Simulation summary

1. B2 N1 Rh2 Sr1 (I4/mmm), B_N^{0}, 30-atom supercell, referenced to the pure elements: r²SCAN+SOC defect formation enthalpy ΔH_f 3.22 eV
2. MnPt8 (I4/mmm): r²SCAN+rVV10 mean density of states in a window of roughly ±0.4 eV centred on E_F 1.018 states/eV per atom, spin polarization near E_F 14.80 %, max. atomic spin moment m_s 4.118 Bohr magnetons
3. LaZnAl (Pnma), (100) surface, 11.5 Å film: DFT-r2SCAN WF 4.10 eV
4. silver indium telluride (I-42d), Sb_Te, 1-in-16 replacement: r²SCAN+rVV10 (remark: doubtful: the moment doesn't fit the electron count, so bands are partly filled on this k-mesh) total spin moment per cell 0.750 Bohr magnetons, max. atomic spin moment m_s 0.182 Bohr magnetons
5. WNi2 intermetallic (P6/mmm), (10-10)-oriented surface, 10.5-Å-thick slab: DFT-PBEsol WF 4.94 eV
6. C1 Ge8 Sn5 (Cm), In_Sn (site 5 of 5), 1-in-15 replacement: DFT (LDA) (remark: doubtful: it includes the strain energy of another functional's geometry) substitution energy 0.26 eV
7. Ag2Cu7 intermetallic (I4/mmm): DFT (LDA) (remark: doubtful: it includes the strain energy of another functional's geometry) formation energy from the elements 0.05 eV/atom
8. CoCu3 intermetallic (C2/m): MACE-MPA-0 (machine-learned potential) compression modulus 145 GPa
9. C4 Si1 Ta1 Ti2(11-20) slab (P3m1), 4.9-Å-thick slab: DFT-r2SCAN WF 3.94 eV
10. K3 Nb1 Se1 Te3 (R3m), V_Te^{0}, 32-atom supercell: DFT-r2SCAN total spin moment per cell 1.998 Bohr magnetons, max. atomic spin moment m_s 1.320 Bohr magnetons
11. Sr2Ca6IrPd intermetallic (Fm-3m): HISS mean density of states in a window of roughly ±0.4 eV centred on E_F 0.604 states/eV per atom
12. Ta3Al2 (P4/mbm): DFT-PBEsol mean density of states in a window of roughly ±0.2 eV centred on E_F 0.312 states/eV per atom, Hill shear modulus 116.1 GPa, Hill-averaged Young's modulus 288.0 GPa, elastic constant C11 328.6 GPa, elastic constant C12 111.0 GPa, elastic constant C13 126.9 GPa
13. HgZn4Te5 (Cm, No. 8), boron replacing zinc (site 2 of 4), 1/12 substitution: DFT-PBEsol (remark: doubtful) substitution energy 3.35 eV
14. TiSiO4 (Cmmm): DFT-r2SCAN mean atomic volume 9.1 Å³/atom
15. As1 Cd1 Ge1 P1 (Cc): SevenNet-0 (machine-learned potential) formation energy from the elements -0.12 eV/atom
16. ZrNb2MoN4 (zirconium niobium molybdenum nitride) (P3m1): DFT-HSE06 (remark: doubtful: it includes the strain energy of another functional's geometry) formation energy from the elements -1.06 eV/atom
17. C2 N1 Ta1 Zr2(11-20) slab (P3m1), 6.5-Å-thick slab: DFT-HSE06 WF 3.24 eV
18. Mg2Pt9Ni intermetallic (P4/mmm): PBEsol+DMFT largest persistent d-electron local moment in the paramagnet 0.355 Bohr magnetons, maximum equal-time d-shell moment 1.046 Bohr magnetons
19. δ-AuSn (P63/mmc), Pd substituting for Sn, 25% Pd: WC mean density of states in a window of roughly ±0.4 eV centred on E_F 0.467 states/eV per atom
20. PbSnTe2 (lead tin telluride) (R-3m), (11-20)-oriented surface, 9.0-Å-thick slab: DFT (LDA) E_vac − E_VBM 4.78 eV
21. RhPt4Al5 (P4/m): MACE-MPA-0 (machine-learned potential) (remark: doubtful: it relaxed to a cell whose proportions differ from the given one's by over 8%; without LO-TO splitting) highest Γ-point phonon frequency 309 cm⁻¹
22. CdSnSb2 (cadmium tin antimonide) (I-42d), (110)-oriented surface, 18.4-Å-thick slab: DFT-HSE06 E_vac − E_VBM 4.86 eV
23. ZrIrGa2 intermetallic (Cmcm): DFT-PBEsol mean atomic volume 16.3 Å³/atom
24. WMo2VTe8 (Pmm2), neutral Te vacancy (site 3 of 4), 24-atom cell, from the pure elements: SevenNet-0 (machine-learned potential) (remark: doubtful: it includes the strain energy of another functional's geometry) defect formation enthalpy ΔH_f 1.36 eV
25. MgSn2O3 (magnesium tin oxide) (Pmmn), Mg_i^{0}, 24-atom supercell, referenced to the pure elements: HSE06+D3(BJ) (remark: doubtful: it includes the strain energy of another functional's geometry) defect formation enthalpy ΔH_f -0.70 eV
26. LiRuF6 (lithium ruthenium fluoride) (P312), He_i^{0}, 24-atom supercell: DFT-PBEsol total spin moment per cell 9 Bohr magnetons, max. atomic spin moment m_s 2.055 Bohr magnetons
27. half-Heusler ZrNiBi(110) slab, 11.0-Å-thick slab: DFT-HSE06 WF 4.08 eV
28. K8Na3Tl13 intermetallic (R-3m), Sr_K (12-fold site), 1-in-8 replacement: DFT-HSE06 (remark: doubtful: it includes the strain energy of another functional's geometry) substitution energy -0.44 eV
29. SnGe3SeTe3 (Pm): AK13 theoretical largest gap near E_F 0.655 eV, theoretical HOMO-LUMO gap 0.655 eV
30. Ti5V7 intermetallic (P-3m1), (10-10)-oriented surface, 8.6-Å-thick slab: DFT-PBEsol mean density of states in a window of roughly ±0.2 eV centred on E_F 1.542 states/eV per atom
31. Hf3 Se6 Sn1 Te2 (Cm): rVV10 theoretical band gap 0.00 eV
32. NbVMo6 intermetallic (P4/mmm), Ti_Nb, 1-in-4 replacement: r²SCAN+SOC mean density of states in a window of roughly ±0.4 eV centred on E_F 0.540 states/eV per atom